We ran GGA-PBEsol on RbKCu₂O₄ (space group Amm2) ((001)-plane biaxial strain: +1.6%) and found that its longest distance from Rb to its first shell of neighbours is 2.908 Å and its strain normal to the (001) plane is -1.160 %.

We ran GGA-PBEsol on rubidium tetrachlorocuprate (space group Cmce) ((001)-plane biaxial strain: +1%) and found that its longest distance from Rb to its first shell of neighbours is 3.537 Å and its strain normal to the (001) plane is -0.625 %.